optB86b-vdW gives OsAgO₄ [No. 82] a density of states within about 0.2 eV of the Fermi energy of 0.804 states/eV per atom, a spin polarization ratio near the Fermi energy of 39.50 % and a maximum site-projected spin moment of 0.347 Bohr magnetons.
sX-LDA gives AlSiCN [No. 156] a calculated bandgap energy of 4.10 eV.
r2SCAN+SOC gives Y₂Cu₃Si [No. 166] a formation energy of -0.35 eV atom⁻¹.
DFT-PBEsol predicts that Ag₂In₃Al₃ [No. 155] (remark: without LO-TO splitting) has a highest-frequency Γ mode without LO–TO splitting of 311 cm^-1.
HISS predicts that La₂Rh₄NiPtB₂ [No. 139] has an atomic volume of 15.1 Å³ per atom.
DFT-PBEsol predicts that ScLa₂Ga₃ [No. 123] has a c33 of 101.3 GPa, a c44 of 46.89 GPa, a Hill-averaged Poisson ratio of 0.289, a polycrystalline longitudinal elastic wave velocity vl of 4.111 km s⁻¹, an isotropic aggregate VS of 2.240 km s⁻¹ and an elastic-constant Debye temperature TD of 261.8 K.
DFT (r2SCAN) gives SrBiS₂Cl [No. 12] (at the lattice parameters of CaBiS₂Cl) a total (electronic + ionic) dielectric constant of 19.6.
PET-MAD-S 1.6+D3(BJ) (machine-learned potential) predicts that HgZnSTe [No. 24] (-0.75% [001] uniaxial strain) has an atomic volume of 26.4 Å³ per atom.
DFT (r2SCAN) gives Mg2LiInSe4 [Cm] a formation energy of -1.24 eV atom⁻¹.
SevenNet-0 (machine-learned potential) gives TaNbAsP₃ [No. 1] an ω_max(Γ) of the simulation cell of 326.0 cm^-1 and an excess enthalpy over a mechanical mixture of Cm TaNbAs₄ and Cm TaNbP₄ of -17.19 meV/atom.
LDA (VWN) predicts that Sn₂SSeTe₂ [No. 156] ((0001) biaxial strain, ε = +1%) has a calculated bandgap energy of 0.00 eV.
DFT (r2SCAN) predicts that RbKCaSnO₄ [No. 10] ((001) biaxial strain, ε = -3%) has a total (electronic + ionic) dielectric constant of 9.6.
hybrid DFT (HSE06) gives Zr₂AlSb₃ [No. 115] a density of states within about 0.2 eV of the Fermi energy of 0.302 states/eV per atom.
hybrid DFT (HSE06) predicts that TiCu3S4 [P-43m] has an atomic volume of 21.3 Å³ per atom.
DFT (r2SCAN) predicts that ZrVB₄ [No. 191] (at the lattice parameters of TaVB₄) has a ρph(300 K) in the ab plane of 6.122 μΩ cm, a phonon-limited resistivity along the c axis at room temperature of 8.803 μΩ cm, a λ of 0.314 and an average distance an electron travels between collisions at room temperature of 14.57 nm.
MGGAC gives NiSnO₃ (nickel stannate) [No. 148] (-2.25% [112̄0] uniaxial strain) a net magnetization of 0.40 μB per atom.
DFT (LDA) gives YGaAl₂N₄ [No. 8] a calculated bandgap energy of 2.16 eV.
HSE06+D3(BJ) gives CdPbSeTe [No. 156] (pressure: 4.5 GPa) a calculated bandgap energy of 0.37 eV.
DFT (r2SCAN) gives FePtNi₁₀ [No. 12] a density of states within about 0.4 eV of the Fermi energy of 0.950 states/eV per atom, a spin polarization ratio near the Fermi energy of -69.69 % and a maximum site-projected spin moment of 3.247 Bohr magnetons.
DFT-PBEsol predicts that Hg₂Zn₃S₃Te₂ [No. 160] (at the lattice parameters of Cd₂Zn₃S₃Te₂) (remark: without LO-TO splitting) has a highest-frequency Γ mode without LO–TO splitting of 320 cm^-1.
DFT (r2SCAN) gives Rb2CaCd2O4 [C2/m] a D_calc of 4.902 g cm⁻³, a mean nearest-neighbour distance of 2.289 angstrom, a lattice parameter a of 13.09 angstrom, a b-axis length of 3.682 angstrom, a length of lattice vector c of 9.130 angstrom and a β angle of the conventional unit cell of 129.7 °.
AM05 predicts that MgPb2SnS4 [C2/m] (remark: doubtful: it includes the strain energy of another functional's geometry) has a formation energy of -0.64 eV atom⁻¹.
hybrid DFT (HSE06) gives WPt₃Cu₂ [No. 123] a density of states within about 0.2 eV of the Fermi energy of 0.397 states/eV per atom.
PET-MAD-S 1.6 (machine-learned potential) gives V₄Ta [No. 166] an atomic volume of 14.6 Å³ per atom.
PET-OMat-S (machine-learned potential) gives LaCo₂PbSi [No. 107] (remark: without LO-TO splitting) a highest-frequency Γ mode without LO–TO splitting of 389 cm^-1.
DFT (r2SCAN) predicts that Ca₄SnAs [No. 123] has an electrical resistivity at 300 K of 51.6 μΩ cm.
hybrid DFT (HSE06) gives TiNbCr₄ [No. 216] a formation energy of 0.63 eV atom⁻¹.
DFT (r2SCAN) gives Ge₃Si₆C [No. 8] (+3% [001] uniaxial strain) a first-shell C bond distance (max.) of 2.173 angstrom and a strain averaged over the two transverse directions of -0.456 %.
rVV10 predicts that Pd5SnSe2 [I4/mmm] (+3% biaxial strain in the (001) plane, other dimensions held) (remark: without LO-TO splitting) has a highest-frequency Γ mode without LO–TO splitting of 192 cm^-1.
hybrid DFT (HSE06) predicts that Cu₂GeS₂Se [No. 44] (at the lattice parameters of Cu₂SiS₂Se) has a calculated bandgap energy of 0.88 eV.
DFT (LDA) gives Mg₃Nb₂O₈ [No. 12] (-3% [001] uniaxial strain) an atomic volume of 11.3 Å³ per atom.
TM predicts that CaMgSeS [No. 38] (remark: doubtful: the cell and its end members may not have kept one structure) has an excess enthalpy over a mechanical mixture of Cmcm CaMgS₂ and Cmcm CaMgSe₂ of 17.50 meV/atom.